We ran PBE0-D3(BJ)//ωB97X-D3(BJ) on the gas-phase ion-pair formation e⁻ + Si(NEtMe)(OMe)3 → Si(OMe)3⁻ + NEtMe⁺ (rearranged) + e⁻ (remark: not checked against measurements) and found that its 0 K thermochemical limit for the reaction is 8.11 eV. When a Ga atom (bonded to 4 O; 3.47 Å from the defect) at interstitial H (charge +1; as a hydroxyl; nearest metals In at 2.7 Å, In at 2.7 Å, In at 2.8 Å, In at 3.2 Å and Ga at 3.4 Å) in amorphous In-Ga-Zn oxide (In:Ga:Zn = 2:1:1) is calculated with r2SCAN (remark: such values missed their lab check; a learned potential made the glass), the ⁷¹Ga C_Q is 20.0 MHz and the EFG asymmetry parameter η is 0.82. When an O atom (bonded to 2 Ga and 1 Zn; 2.83 Å from the defect) at an O vacancy (charge +2; the missing O was bonded to 1 In, 2 Ga and 1 Zn; nearest metals Ga at 2.4 Å, Zn at 2.5 Å, In at 2.5 Å, Ga at 2.8 Å and Ga at 3.6 Å) in amorphous multicomponent oxide with In, Ga and Zn cations in a mole ratio of 1:2:1 is calculated with r2SCAN (remark: such values missed their lab check; a learned potential made the glass), the ¹⁷O C_Q is 5.54 MHz and the EFG asymmetry parameter η is 0.44. We ran B2GP-PLYP-D3(BJ)//ωB97X-D3(BJ) on the gas-phase dissociative ionization e⁻ + Rh(Me-amd)(C2H4) → Rh(C2H4) + Me-amd⁺ (rearranged) + 2 e⁻ (Me-amd: N,N'-dimethylacetamidinato) (remark: not checked against measurements) and found that its 0 K thermochemical limit for the reaction is 11.45 eV.